Task: estimate the HSE result for H on O's site in ZrO2 (space group Pca21) (on the 4a site with 3 Zr + 1 O neighbours at a mean 2.23 Å) (remark: this charge state isn't settled).
Answer: minimum H–Zr interatomic distance in charge state -2 2.01 Å, magnitude of the H displacement from its lattice site for defect charge -2 0.44 Å, minimum H–Zr interatomic distance in charge state -3 2.00 Å and magnitude of the H displacement from its lattice site for defect charge -3 0.45 Å

Q: What does transition-state theory on optB88-vdW//r2SCAN+rVV10 (no better than guessing on published processes) give for the initial uptake of bis(tert-butylimido)bis(dimethylamido)molybdenum after the inhibitor pyridine (100 Pa; a full layer wherever it stays) on bare Mo(110) versus amorphous SiO2 with 4.1 OH per nm² (precursor at 10 Pa) (remark: r2SCAN+rVV10 missed its lab check on sticking probabilities; first steps on ideal surfaces, not a film's selectivity; one patch of a glass that a learned potential made; the slab has a lower form; this approach missed its lab check on selectivity; uptake on Mo(110) may be too low; uptake on SiO2 may be too high)?
A: The base-10 logarithm of the uptake rate on Mo(110) relative to SiO2 at 150 °C is -52.6, the base-10 logarithm of the uptake rate on Mo(110) relative to SiO2 at 250 °C is -44.7 and the base-10 logarithm of the uptake rate on Mo(110) relative to SiO2 at 350 °C is -39.3.

Q: What does r²SCAN give for the fcc-Cu(111)/B20-PdAl(001) interface (layers listed bottom to top, 17:4 commensurate supercell, up to 1.7% strain, close-packed directions misaligned by 5° between successive crystals) (remark: an idealized interface)?
A: The vertical spacing between the top Cu plane and the bottom PdAl plane is 2.39 Å, the minimum Cu–Al distance across the lower Cu/upper PdAl interface is 2.37 Å and the minimum Cu–Pd distance across the lower Cu/upper PdAl interface is 2.46 Å.

Task: estimate the transition-state theory on HSE06-D3(BJ)//r2SCAN+rVV10 result for the reaction OH* + nPrCOOH → C4H7O2* + H2O (nPrCOOH = butanoic acid) on methylated a-SiO2 representing SiOCH, with surface densities of 2.8 nm⁻² for Si-CH3 and 1.4 nm⁻² for OH (cell footprint 1.45 nm², gas pressure set to 10 Pa) (remark: r2SCAN+rVV10 missed its lab check on sticking probabilities; one patch of a glass that a learned potential made; the slab may have a lower form).
Answer: base-10 logarithm of the per-site net rate in s⁻¹ at 150 °C, assuming no competing reactions -0.1, base-10 logarithm of the per-site net rate in s⁻¹ at 250 °C, assuming no competing reactions -0.4, base-10 logarithm of the per-site net rate in s⁻¹ at 350 °C, assuming no competing reactions -0.6 and base-10 logarithm of the per-site net rate in s⁻¹ at 450 °C, assuming no competing reactions -0.7

Q: What does ωB97M(2) with measured sublimation enthalpies give for the reaction 1/2 [RuCl2(CO)3]2(g) + SiH4(g) → Ru(s) + SiCl2(g) + 3 CO(g) + 2 H2(g) (remark: the same calculation in ωB97M-V missed its lab check)?
A: The change in enthalpy on reaction, ΔH, at 298 K is 2.48 eV.

Q: What does r2SCAN+rVV10 give for the coherent interface of Cu(111) with Ru(0001) (1:1 coincidence cell, rotation angle 0°, Ru strained by -6.5% and -6.5%) (remark: the same calculation in r2SCAN missed its lab check; an idealized interface; the partner is strained, as a thick film wouldn't be; a lower structure may exist; the partner has distorted)?
A: The thermodynamic work of adhesion is 4.30 J/m^2.

Q: What does PBEsol (partly with r2SCAN force constants) + T-matrix and Boltzmann transport give for the point defect Pt_Si in 4H-SiC (space group P6_3mc) (4H, Si(h) site, charge state -1, 3 unpaired electrons, free-carrier scattering neglected, defect concentration 1×10²⁰ cm⁻³) (remark: the same calculation in r2SCAN missed its lab check on dopants that give free carriers; the defect's scattering is probably a little low; leaves out scattering by the defect's spin or reorientation; from a small supercell, whose images affect the defect strongly)?
A: The average phonon-defect scattering rate at 2 THz due to force-constant changes only is 0.10 ns⁻¹, the average phonon-defect scattering rate at 3 THz due to force-constant changes only is 0.59 ns⁻¹, the average phonon-defect scattering rate at 4 THz due to force-constant changes only is 2.4 ns⁻¹, the average phonon-defect scattering rate at 6 THz due to force-constant changes only is 53 ns⁻¹, the average phonon-defect scattering rate at 8 THz due to force-constant changes only is 130 ns⁻¹ and the average phonon-defect scattering rate at 12 THz due to force-constant changes only is 93 ns⁻¹.

Task: estimate the PBE0-D3(BJ) result for the gas-phase reaction W(NtBu)2F2 → W(NtBu)2F + F.
Answer: bond dissociation energy at 298 K (as an enthalpy) 558.4 kJ/mol and entropy change of the reaction at 298 K and 1 bar 165 J/(mol K)

Task: estimate the CCSD(T)//ωB97X-D3(BJ) result for the formation of the SnCl2I⁺/Cl⁻ ion pair in electron collisions with free SnCl3I molecules (remark: not checked against measurements).
Answer: thermochemical threshold at 0 K 8.24 eV

Q: What does DD-r2SCAN give for Mg on Al's site next to a vacancy of N in wurtzite AlN (space group P63mc) (in its lowest form at each charge) (remark: not checked against measurements)?
A: The charge-state transition level (0/+) referenced to the VBM is 1.97 eV, the linear pressure coefficient of ε(+1/0) − E_VBM is -24 meV/GPa and the shift per unit pressure of the (+1/0) trap depth measured from the conduction band edge, EC − ET is 68 meV/GPa.

Task: estimate the HSE06-D3(BJ)//r2SCAN+rVV10 result for the reaction BuPO3H2 → O2P(OH)Bu* + H* (by O-H scission; BuPO3H2 = butylphosphonic acid) on amorphous HfO2 surface bearing 6.7 OH groups per nm² (1.19 nm² supercell) (remark: r2SCAN+rVV10 missed its lab check on barriers; a lower path may exist; one patch of a glass that a learned potential made).
Answer: ETS − EIS, with the adsorbed state as initial state (IS) 0.01 eV and ETS relative to the separated reactants -2.32 eV

Q: What does a collision-limit estimate on r2SCAN-D4//PBE0-D3(BJ) give for the gas-phase reaction RhCp(CO)(SMe2) → RhCp(SMe2) + CO (remark: not checked against measurements; a ground state's spin is unsure)?
A: The log10 of an upper bound on the high-pressure rate constant in s⁻¹ at 200 °C is -9.5, the log10 of an upper bound on the high-pressure rate constant in s⁻¹ at 300 °C is -4.5 and the log10 of an upper bound on the high-pressure rate constant in s⁻¹ at 400 °C is -1.0.